DFT results

[CCSD(T)//ωB97X-D3(BJ)] the gas-phase dissociative ionization e⁻ + AlMe2(NEtMe) → AlMe(NEtMe) + CH3⁺ + 2 e⁻ (remark: not checked against measurements): reaction threshold energy from thermochemistry at 0 K = 13.38 eV